First-principles data

| formula | space group | system | functional | remark | result |
|---|---|---|---|---|---|
| Ta2NbSi6 | C222 | point defect Ta_Si^0 (next to 3 Nb, 9 Si and 2 Ta), 36-atom supercell, elemental reference states | RPBE | doubtful: it includes the strain energy of another functional's geometry | energy of formation 2.37 eV |
| ε-FeSi | P213 | neutral Fe vacancy, 32-atom cell, Si-rich | PBEsol | - | energy of formation 0.16 eV |
| LiHgP | R3m | neutral P vacancy, under +3% of biaxial strain in the (111) plane, 24-atom cell, from the pure elements | PBEsol+D3(BJ) | doubtful: it includes the strain energy of another functional's geometry | energy of formation 1.58 eV |
| Sc3AlInN5 | Imm2 | - | r²SCAN | doubtful: it includes the strain energy of another functional's geometry | formation enthalpy -1.52 eV/atom |